Q: What does r2SCAN+rVV10 give for triclinic Bi2Cr5O18 in P1?
A: The density is 4.30 g/cm³, the energy above competing phases is 51 meV/atom and the cohesive energy is 4.64 eV/atom.